First-principles data

## amorphous SiO2 with a surface OH density of 4.1 nm⁻², band of the C-H stretch of CH3 bonded to N (2 modes per cell) at the reacting site before the step O-H* + O-SiMe2(NMe2)* → (O)2SiMe2* + HNMe2 (earlier: SiMe2(NMe2)2 binds at O-H and loses NMe2 as HNMe2), 1.5 nm² cell
r2SCAN+rVV10 results
remark: not checked against measurements; one small patch, and a learned potential made the glass
IR band intensity per simulation cell (electric field along the surface normal): 13 km/mol

## Si(100)-(2×1), with one H on each dimer atom, band of the bend of CH bonded to two C and Ru (mixed with the C-C stretch of CH bonded to two C and Ru; the 3rd highest in wavenumber of 6 such; 2 modes per cell) at the reacting site after the step Si-H* + RuCp2 → Si-Ru(C5H5)* + CpH, 1.2 nm² cell
DFT-PBEsol results
remark: not checked against measurements; the product may have lower forms
IR band intensity per simulation cell (electric field along the surface normal): 0.0 km/mol